Calculated properties

According to DFT-r2SCAN, the CsCl-type NiAl Σ3 (111)[1$\bar{1}$0] symmetric tilt boundary with Cu replacing Ni (1.76 solutes per nm² of boundary) has a shortest Cu-Ni distance of 2.34 Å, a shortest Cu-Al distance of 2.41 Å, a Bader charge of the Cu solute of -1.55 e and an expansion normal to the boundary, relative to the clean one of 0.01 Å.